Simulation summary

Crystal, Space group, Method, Result
Ba2Ge, Fm-3m, HSE06, computed least direct gap 0.35 eV; computed band gap with spin-orbit coupling 0.33 eV
Bi1 Cl4 Fe1, P4/nnc, r2SCANh, volume 29.1 Å³ per atom